First-principles data

[r2SCAN+rVV10] hydroxylated wurtzite ZnO(0001), with 5.6 bridging OH per nm², reaction O-ZnEt* + O → O-ZnO* + Et (ligand's substitution by a radical; following O-H* + ZnEt2 → O-ZnEt* + C2H6; the grafted Zn is bonded to one O and one OH of the surface), 1.08 nm² cell (remark: other bonds change too; the polar slab has an unscreened field): ZPE(separated products) − ZPE(separated reactants) = -0.06 eV
[TASK] H_i near the nitrided SiO2/4H-SiC(11-20) interface, distance to interface 1 = 1.4 Å, in a-SiO2, CN(N) = 1 at q = +1, CN(Si) = 1 at q = -1 (remark: one site in one model; the H stays a proton, with its electrons on the stack's own atoms; its depth differs with its charge; the same calculation in HSE06 missed its lab check): U_eff = E(q+1) + E(q−1) − 2E(q) at q = 0 = -2.61 eV
[PBEsol ΔSCF on r2SCAN+rVV10 geometries] hydroxylated (-111) surface of monoclinic HfO2 with 2.3 terminal and 2.3 bridging OH groups per nm², surface O atom (bonded to H and Hf, and to Hf of the adsorbate; donating an H bond to O; 0.1 Å above the adsorbate-free surface's top heavy atom) beside intact adsorbed HfCp2Cl2, coverage = 0.76/nm2 (remark: its lab check passed, but had no case like this): binding energy E_b of the oxygen 1s level with respect to the vacuum level of the surface without adsorbates (calibrated to one measured line) = 536.34 eV, O 1s CLS relative to the substrate component = 0.99 eV
[HSE06 on r2SCAN geometries] amorphous ternary oxide containing gallium and zinc in a mole ratio of 1 to 2, O atom (bonded to 2 Ga and 1 Zn at 1.82 to 1.95 Å), no defects, quench #6 (remark: such values missed their lab check; a learned potential made the glass): nuclear quadrupole coupling constant C_Q of ¹⁷O = 5.11 MHz
[HSE06 on r2SCAN+rVV10 geometries] Lu-substituted Pbca ZrO2 (antipolar orthorhombic), Lu/(all cations) = 6.25%, compensating O vacancy site fraction = 1.56%, polar-phase (001) in-plane lattice, ε_∥ = +2%, this phase in its lowest-energy epitaxial orientation, single quasirandom Zr30Lu2O63 supercell (remark: not checked against measurements): energy above the polar Pca2_1 film = -9.5 meV per formula unit
[GGA-PBEsol] single Fe adatom at a type-A step edge (square microfacet) of Ag(111): energy change on moving from the terrace to the foot of the step = -0.721 eV
[HSE06 on r2SCAN geometries] amorphous In-Zn oxide (In:Zn = 2:1), O atom (bonded to 2 In and 1 Zn; 3.26 Å from the defect) at an O vacancy with one H 2.5 Å away (charge -1; as H on metal; the missing O was bonded to 4 In; the metals nearest to the vacant site are In at 1.6 Å, In at 1.9 Å, In at 2.4 Å, In at 2.6 Å and Zn at 3.6 Å) (remark: such values missed their lab check; a learned potential made the glass; it may ionize in a larger cell; metals trap two of the electrons, and in HSE06 such forms are almost never as stable as charge +1): nuclear quadrupole coupling constant C_Q of ¹⁷O = 4.97 MHz
[transition-state theory with Eckart tunneling on ωB97M-V//ωB97X-D3(BJ)] gas-phase reaction NbCl4F + HF → NbCl3F2 + HCl (remark: this method missed its lab check on rates): common logarithm of the high-pressure limiting rate coefficient in cm³ molecule⁻¹ s⁻¹ at 100 °C = -13.2, common logarithm of the high-pressure limiting rate coefficient in cm³ molecule⁻¹ s⁻¹ at 200 °C = -13.1, common logarithm of the high-pressure limiting rate coefficient in cm³ molecule⁻¹ s⁻¹ at 300 °C = -13.0, common logarithm of the high-pressure limiting rate coefficient in cm³ molecule⁻¹ s⁻¹ at 400 °C = -12.9
[RPBE//rev-vdW-DF2] step Rh(acac)3* → Rh(acac)2* + acac* on the (111) face of rhodium precovered by 3.2 C2H5 adsorbates per nm², 1.57 nm² cell, acac: acetylacetonate (remark: DFT didn't follow the whole path; the reactant is unbound in this method, so this means little): E_a from the adsorbed reactant = 1.55 eV
[r2SCAN+rVV10] bare, unpassivated (100) TiN, surface Ti atom (bonded to 5 N, and to O of the adsorbate; 0.2 Å above the adsorbate-free surface's top heavy atom) beside intact adsorbed HCHO, coverage = 0.86/nm2: smallest bonded Ti–N distance = 2.13 Å, distance from Ti to its farthest bonded N neighbor = 2.30 Å, d(Ti–O_ads) = 1.82 Å
[RPBE//rev-vdW-DF2] reaction MoH2Cp2* → MoH2(Cp)* + (Cp)* on Mo(321) precovered with 1.8 (Cp) per nm², lateral cell area: 1.67 nm² (remark: an adsorbate's ring lies on the surface, and has nearly left its metal; an adsorbed state may be short-lived; it may split as it lands; the barrier may be far too high, as the path may not begin at the reactant's lowest pose): E_a from the adsorbed reactant = 0.36 eV
[RPBE on rescaled rev-vdW-DF2 geometries] migration of atomic hydrogen out toward the stepped (10-15) face of ruthenium, 1.0 H atoms/nm², from the lowest-energy site at a depth of 2.15–4.3 Å to the lowest-energy site within 2.15 Å below the surface (remark: not checked against measurements; not the effective barrier, as the route passes a lower minimum that would trap the atom): transition-state energy relative to the initial state, excluding zero-point energy = 0.52 eV
[BEEF-vdW on rev-vdW-DF2 geometries] pristine (110) face of RuAl, ordered monolayer of the carboxylic acid C12H25NO2 (R-COOH → RCOO* + ½ H2, R = 11-aminoundecyl) (remark: this kind of calculation missed its lab check; r2SCAN+rVV10's magnetism here may be an artefact): optimal packing density among 3.19, 3.99 and 5.32 (lowest energy per molecule) = 3.99 molecules/nm²
[HSE06 on r2SCAN geometries] In-Ga-Zn oxide (amorphous, 3:2:1 metal atomic ratio), 36 In atoms, no defects, quench #6 (remark: such values missed their lab check, which had only other elements; a learned potential made the glass): site-averaged absolute value of C_Q for ¹¹⁵In (all In sites) = 198 MHz, average magnitude of C_Q(¹¹⁵In) for the 19 In atoms bonded to 5 O = 192 MHz, average magnitude of C_Q(¹¹⁵In) for the 16 In atoms bonded to 6 O = 204 MHz
[HSE06 on r2SCAN geometries] In-Ga-Zn oxide (amorphous, 1:4:1 metal atomic ratio), In atom (bonded to 6 O; to 5 O without the defect; 2.58 Å from the defect) at interstitial H (charge -1; as a hydroxyl; nearest metals Ga at 2.4 Å, Ga at 2.4 Å, Ga at 2.5 Å, In at 2.6 Å and Ga at 2.8 Å) (remark: such values missed their lab check, which had only other elements; a learned potential made the glass; metals trap two of the electrons, and in HSE06 such forms are almost never as stable as charge +1; includes a lasting rearrangement of the glass): ¹¹⁵In quadrupolar coupling constant C_Q = 192 MHz
[HSE06 ΔSCF on r2SCAN+rVV10 geometries] unpassivated Si(111) surface in the 2×2 adatom–rest-atom structure, C atom (bonded to 3 H and O) of intact adsorbed MeOH, coverage = 0.65/nm2 (remark: the real surface's full reconstruction is left out; less sure, as electrons probably drifted into a level that the hole pulls down): binding energy E_b of the carbon 1s level with respect to the vacuum level of the surface without adsorbates (calibrated to one measured line) = 292.63 eV
[r2SCAN-D4/SMD//B3LYP-D4 with no outer waters] conversion of [TiO(H2O)5]²⁺ to [TiO(C2H6O2)(H2O)3]²⁺ in water with uptake of one C2H6O2 and loss of 2 H2O, ligand, in any protonation state: ethylene glycol (remark: not checked against measurements, and ωB97M-V/SMD's mean absolute error on binding constants is 9.3 log units): log K value for the reaction at 25 °C = 0.8
[DD-PBE0 on HSE06 geometries] α-quartz silicon dioxide in P3221, defect pair of an aluminum substitutional on silicon and an interstitial potassium atom, charge +1, spin 1/2, about C1 symmetry, nucleus: O with 1 Si at 1.63 Å, 1 Al at 1.75 Å and 1 K at 2.87 Å, 2.37 Å from the atom with the most spin (remark: HSE06, which gave the structure, may spread the hole too far): isotropic hyperfine interaction with the oxygen-17 nucleus = -42.9 MHz, A_dip(¹⁷O) (A∥ = A_iso + 2A_dip) = -51.3 MHz, nuclear quadrupole coupling constant of ¹⁷O = 5.29 MHz, net unpaired spin inside the atomic Voronoi polyhedron = 0.298 electrons
[DFT-LDA] monoclinic (P21/c) ZrO2 with Nd on 6.25% of the cation sites and compensating vacancies on 1.56% of the O sites, clamped to the polar phase's (001) plane at +2% biaxial strain, in its own lowest orientation, one quasi-random Zr30Nd2O63 cell (remark: not checked against measurements): energy above the polar Pca2_1 film = -46.6 meV per formula unit
[r2SCAN ΔSCF on HSE06+D3(BJ) geometries] amorphous HfO2 on monolayer WSe2, W atom (bonded to 5 Se at 2.48 to 2.53 Å and 1 W at 3.14 Å; 2.6 Å from the defect's centre; 3.1 Å into the monolayer WSe2 from the other interface) at a Se vacancy (charge -2; 1.6 Å into the monolayer WSe2 from the interface) in a stack (remark: atoms' shifts narrowly missed their lab check; one small model of the interface): E_B(W 4f, with defect) − E_B(W 4f, same atom without defect) = -1.29 eV
[optB86b-vdW on r2SCAN geometries] orthorhombic iridium monosilicide in Pnma, cadmium diffusion via vacancies, at a Si lattice site with a paired Si vacancy, cell axes ordered b < a < c (remark: not checked against measurements; an upper bound; activation energies built on it missed their lab check): activation energy for migration in the [010] direction = 1.39 eV, upper bound on the migration barrier within the (001) plane = 2.04 eV, upper bound on the migration barrier for three-dimensional diffusion = 2.25 eV, highest saddle-point energy for solute jumps, relative to the most stable solute–vacancy pair = 0.40 eV
[binary-encounter-Bethe (BEB) theory on G0W0 levels//ωB97X-D3(BJ)] gaseous GeMe(CF3), name: methyl(trifluoromethyl)germanium (remark: not checked against measurements): electron kinetic energy at the ionisation cross-section peak (E_peak) = 89 eV
[PBEsol ΔSCF on r2SCAN+rVV10 geometries] bare InP(110), surface In atom (bonded to 3 P, and to N of the adsorbate; 0.3 Å below the adsorbate-free surface's top heavy atom) beside intact adsorbed SiMe2(NMe2)2, coverage 0.68 per nm² (remark: its lab check passed, but had no case like this): In 3d5/2 CLS relative to the substrate component = 0.03 eV
[DD-PBE0 on HSE06 geometries] monoclinic zirconium dioxide in P21/c, defect pair of a magnesium substitutional on zirconium and an yttrium substitutional on zirconium, charge 0, spin 1/2, about C1 symmetry, nucleus: Zr with 7 O at 2.11 to 2.28 Å, 3.12 Å from the atom with the most spin (remark: the isotropic part is numerically unsure by about 3 MHz; the isotropic part lacks core polarization): ⁹¹Zr isotropic hyperfine coupling constant = 3.37 MHz
[r²SCAN] gallium substituting for aluminum near the interface of amorphous Al2O3 on amorphous InGa3Zn2O8, 1.2 Å into the amorphous Al2O3 from interface 2, at a site bonded to 4 O, Fermi level at the VBM of amorphous InGa3Zn2O8, against α-Ga and fcc Al (remark: one site in one model; includes a wider rearrangement of the stack; not checked against measurements): formation energy, charge state 0 = 2.99 eV
[HSE06 on r2SCAN geometries] wurtzite CdSe (P63mc) with Ga on 6.25% of the Cd sites (1.1×10²¹ cm⁻³), periodic array of neutral dopants, at the undoped r2SCAN+rVV10 lattice, no spin-orbit coupling (remark: not checked against measurements): ΔE_VBM (doped minus undoped, host cores aligned) = -0.058 eV, retained spectral weight at the valence band maximum (VBM) = 90 %, Ga-projected weight of the valence-band edge = 0.1 %, ΔE_CBM (doped minus undoped, host cores aligned) = -0.433 eV, band-unfolding weight of the CBM state = 80 %, Ga character of the CBM = 15 %
[r2SCAN on r2SCAN+rVV10 geometries] bare Ge(100), with buckled dimers (p(2×2)), I atom (bonded to Hf, and to Ge of the surface; I-Hf 2.86 Å, I-surface Ge 2.92 Å; one of 2 alike) of intact adsorbed HfI4, coverage 0.78 per nm²: atoms-in-molecules (AIM) charge on I in the ground state = -0.45 e, final-state partial charge on I from Bader analysis, including the charge of the core hole = 0.06 e, change in adsorbate Bader electron population from the ground state to the core-hole state (overestimates electron transfer) = 0.33
[HSE] zinc(II) selenide, aluminum substitutional on zinc, ground-state configuration in each charge state (remark: not checked against measurements): trace of the relaxation volume tensor for q = +1, E_F at the VBM = 3.0 Å3, Ω_rel for q = +1 with E_F at the conduction-band minimum = 14.6 Å3, ∂E^f/∂ε_biax, (001) plane, tensile ε > 0, q = +1, E_F = VBM = -10 meV/%, formation energy change per unit tensile strain under [110] uniaxial stress, q = +1, E_F at the valence band maximum = -5 meV/%
[RPBE + harmonic transition-state theory on rescaled r2SCAN geometries and vibrations] hexagonal titanium diboride in P6/mmm, migration of the fluorine interstitial, along [001], the slowest diffusion direction (remark: not checked against measurements; most of the impurity would be trapped at vacancies, so a measured diffusivity would be lower): log₁₀ D (D in m²/s) at 100 °C = -35.5, log₁₀ D (D in m²/s) at 400 °C = -22.2, log₁₀ D (D in m²/s) at 800 °C = -16.0, diffusion E_a (local Arrhenius slope, 400 °C) = 2.20 eV, common logarithm of the diffusion frequency factor D₀ in m²/s at 400 °C = -5.7
[HSE] 4H-silicon carbide in P63mc, defect pair of a chlorine substitutional on carbon and a scandium substitutional on silicon, ground-state configuration in each charge state (remark: not checked against measurements): trace of the relaxation volume tensor for q = +1, E_F at the VBM = 19.6 Å3, Ω_rel for q = +1 with E_F at the conduction-band minimum = 20.0 Å3, ∂E^f/∂ε_biax, (001) plane, tensile ε > 0, q = +1, E_F = VBM = -713 meV/%, strain derivative of the defect formation energy for uniaxial stress along [100] (tensile strain positive), charge state +1, E_F at the VBM, minimum over defect orientations = -287 meV/%, formation energy change per unit tensile strain under [100] uniaxial stress, highest value over orientations, q = +1, E_F at the valence band maximum = -272 meV/%
[optB88-vdW//rev-vdW-DF2] CH2CNCCH on the Co/Si-terminated (110) surface of CoSi2 (remark: the same calculation in rev-vdW-DF2 missed its lab check on binding energies): ΔG_ads (harmonic approximation, 200 °C, 10 Pa) = -2.31 eV, ΔG_ads (harmonic approximation, 300 °C, 10 Pa) = -1.97 eV, ΔG_ads (harmonic approximation, 400 °C, 10 Pa) = -1.64 eV
[HSE06 ΔSCF on r2SCAN+rVV10 geometries] bare (0001) β-Si3N4, O atom (bonded to C and Si, and to Si of the surface; O-C 1.49 Å, O-Si 1.85 Å, O-surface Si 1.75 Å) of intact adsorbed Si(OEt)4, coverage = 0.67/nm2 (remark: not checked against measurements; the surface is metastable, as it has a lower form; partly dissociated, with a bond stretched by over 18%): binding-energy shift ΔE_b of the O 1s photoelectron line from that of O bound to C and Si in gaseous tetraethyl orthosilicate (TEOS) = 1.58 eV